Calculated properties

With rSCAN, we obtain for Zr2Si3 (space group Fdd2, orthorhombic) a N(E) within ~0.2 eV of E_F of 0.491 states/eV per atom.

Calculations on Sr4SnSi2GeO12 (space group P1) with evGW0@r²SCAN yield a theoretical energy band gap of 5.71 eV.

With r²SCAN, we obtain for AlGeO3 (space group P-31m) (at 10 GPa) a frequency of the lowest Γ-point optical mode (negative values denote imaginary frequencies) of 201.2 cm^-1, an average lattice thermal conductivity at 300 K of 58.87 W m-1 K-1, a κ_ph(300 K) perpendicular to the c axis of 68.92 W m-1 K-1, a phonon thermal conductivity along the c-axis at 300 K of 38.78 W m-1 K-1 and a lattice thermal conductivity (κ_xx + κ_yy + κ_zz)/3 at 300 K with one isotope per element of 61.45 W m-1 K-1.

Calculations on Ca3Ag2Ga (space group P4/mmm, tetragonal) with HSE06 yield a frequency of the lowest Γ-point optical mode (negative values denote imaginary frequencies) of 61.47 cm^-1.

Calculations on Na2TlPO4 (space group I-42m, tetragonal) with r²SCAN yield a formation energy from the elements of -2.16 eV/atom.

Calculations on HgBe4S5 (space group I-4m2, tetragonal) (-3% uniaxial strain along [110]) with r²SCAN+D4 yield an orientationally averaged electronic relative permittivity ε_r,∞ of 5.705 and a static refractive index n(0) averaged over directions of 2.388.

Calculations on CaPb2SnTe4 (space group P4/mmm, tetragonal) (on the lattice of SrPb2SnTe4) with evGW0@PBEsol yield a theoretical energy band gap of 0.79 eV.

With PET-OMAD-S+D3(BJ) (machine-learned potential), we obtain for Mg3STe2 (space group P-3m1, trigonal) (+2% biaxial strain in the (10-10) plane) a strain-induced change in total energy of 6.032 meV per atom and an average of the two in-plane principal stresses (tension taken as positive) of 2.211 GPa.

With HISS, we obtain for Ta3Ir4Cu (space group Pmmm, orthorhombic) a Debye temperature from elastic wave velocities of 312.1 K.

With HSE06+D3(BJ), we obtain for 2H-WS2 (space group P63/mmc) (+2.25% uniaxial strain along [11-20]) a theoretical energy band gap of 1.46 eV. In experiments on unstrained WS2 (2H, P63/mmc), the band gap is 1.4 eV (bulk, indirect).

Calculations on Ag3VTe4 (space group P-43m, cubic) with TM (remark: doubtful) yield an average electron effective mass of 1.83 m_e.

With PET-OMAD-S+D3(BJ) (machine-learned potential), we obtain for MgZn2S3 (space group P31m, trigonal) a formation energy from the elements of -1.07 eV/atom.

Calculations on RuIn3 (space group P42/mnm, tetragonal) with PBEsol (remark: without LO-TO splitting) yield a highest Γ-point phonon frequency of 249 cm^-1.

With PET-MAD-S 1.6 (machine-learned potential), we obtain for TiSnGe2O8 (space group Imm2, orthorhombic) a shear modulus (VRH average) of 119.5 GPa, an E_Hill of 304.4 GPa, a VRH Poisson's ratio of 0.273, a longitudinal acoustic velocity (polycrystalline average) of 8.050 km s⁻¹, an aggregate shear-wave velocity V_S of 4.495 km s⁻¹ and a Debye temperature from elastic wave velocities of 685.0 K.

Calculations on TlAsF6 (thallium hexafluoroarsenate) (space group R-3, rhombohedral) (+3% biaxial strain in the (11-20) plane) with r²SCAN yield an orientationally averaged electronic relative permittivity ε_r,∞ of 2.309 and a static refractive index n(0) averaged over directions of 1.519.

Calculations on Al4NP2As (space group Amm2, orthorhombic) with r²SCAN yield a mean atomic volume of 18.1 Å³/atom.